Calculated properties

With Boltzmann equation in the hybrid HSE06, we obtain for Ca3BO3P (P6_3/mmc, no. 194) (temperature: 300) an average lattice thermal conductivity at 300 K from the Boltzmann transport equation (HSE06) of 3.04 W/mK, a κ_L along the lowest-κ direction at 300 K (HSE06, BTE) of 2.87 W/mK, a κ_ph anisotropy ratio (max/min, 300 K, HSE06-BTE) of 1.18, a phonon ⟨Γ/ω⟩ at 300 K (HSE06, BTE) of 2.85 % and a proportion of lattice thermal conductivity due to interband phonon tunnelling at 300 K (Boltzmann transport, HSE06) of 11.29 %. With Boltzmann equation in the hybrid HSE06, we obtain for scheelite-type samarium arsenate (temperature: 300) an average lattice thermal conductivity at 300 K from the Boltzmann transport equation (HSE06) of 7.89 W/mK, a κ_L along the lowest-κ direction at 300 K (HSE06, BTE) of 6.05 W/mK, a κ_ph anisotropy ratio (max/min, 300 K, HSE06-BTE) of 1.45, a phonon ⟨Γ/ω⟩ at 300 K (HSE06, BTE) of 1.16 % and a proportion of lattice thermal conductivity due to interband phonon tunnelling at 300 K (Boltzmann transport, HSE06) of 2.81 %. With Boltzmann equation in the hybrid HSE06, we obtain for Au2NiGeO4 (P2/m, no. 10) (temperature: 300) (remark: without scattering by spins) an average lattice thermal conductivity at 300 K from the Boltzmann transport equation (HSE06) of 20.52 W/mK, a κ_L along the lowest-κ direction at 300 K (HSE06, BTE) of 14.85 W/mK and a κ_ph anisotropy ratio (max/min, 300 K, HSE06-BTE) of 1.88. Calculations on BiScO4 (P2/c) (temperature: 300) with Boltzmann equation in the hybrid HSE06 yield an average lattice thermal conductivity at 300 K from the Boltzmann transport equation (HSE06) of 11.73 W/mK, a κ_L along the lowest-κ direction at 300 K (HSE06, BTE) of 10.40 W/mK, a κ_ph anisotropy ratio (max/min, 300 K, HSE06-BTE) of 1.24, a phonon ⟨Γ/ω⟩ at 300 K (HSE06, BTE) of 1.28 % and a proportion of lattice thermal conductivity due to interband phonon tunnelling at 300 K (Boltzmann transport, HSE06) of 2.46 %. With Boltzmann equation in the hybrid HSE06, we obtain for Cd4Se3S (R3m, no. 160) (temperature: 300) an average lattice thermal conductivity at 300 K from the Boltzmann transport equation (HSE06) of 8.18 W/mK, a κ_L along the lowest-κ direction at 300 K (HSE06, BTE) of 8.14 W/mK, a κ_ph anisotropy ratio (max/min, 300 K, HSE06-BTE) of 1.01, a phonon ⟨Γ/ω⟩ at 300 K (HSE06, BTE) of 2.45 % and a proportion of lattice thermal conductivity due to interband phonon tunnelling at 300 K (Boltzmann transport, HSE06) of 1.96 %. Calculations on GaSrSbO5 (P-1, no. 2) (temperature: 300) with Boltzmann equation in the hybrid HSE06 yield an average lattice thermal conductivity at 300 K from the Boltzmann transport equation (HSE06) of 5.99 W/mK, a lowest principal lattice thermal conductivity κ_lat at T = 300 K with the HSE06 hybrid functional of 4.75 W/mK, a κ_ph anisotropy ratio (max/min, 300 K, HSE06-BTE) of 1.76, a phonon ⟨Γ/ω⟩ at 300 K (HSE06, BTE) of 1.87 % and a proportion of lattice thermal conductivity due to interband phonon tunnelling at 300 K (Boltzmann transport, HSE06) of 6.46 %. With Boltzmann equation in the hybrid HSE06, we obtain for rhodium diarsenide (RhAs2) (P2_1/c, no. 14) (temperature: 300) an average lattice thermal conductivity at 300 K from the Boltzmann transport equation (HSE06) of 33.42 W/mK, a κ_L along the lowest-κ direction at 300 K (HSE06, BTE) of 28.96 W/mK, a κ_ph anisotropy ratio (max/min, 300 K, HSE06-BTE) of 1.24, a phonon ⟨Γ/ω⟩ at 300 K (HSE06, BTE) of 0.20 % and a proportion of lattice thermal conductivity due to interband phonon tunnelling at 300 K (Boltzmann transport, HSE06) of 0.28 %. Calculations on Sc2TiO5 (Cmcm) (temperature: 300) with Boltzmann equation in the hybrid HSE06 yield an average lattice thermal conductivity at 300 K from the Boltzmann transport equation (HSE06) of 9.24 W/mK, a κ_L along the lowest-κ direction at 300 K (HSE06, BTE) of 8.51 W/mK, a κ_ph anisotropy ratio (max/min, 300 K, HSE06-BTE) of 1.13, a mean relative phonon linewidth at 300 K (HSE06) of 2.5 % and a HSE06 coherence fraction κ_C/(κ_P + κ_C) at 300 K of 7.56 %.